{"formula": "Ti(0001) deposited on Hf2S(0001)", "xc": "r²SCAN+rVV10", "ideal work of separation (W_sep) [J/m^2]": 4.05, "closest atomic contact across the interface [Å]": 2.78, "ΔΦ (film relative to the substrate) [eV]": 0.207}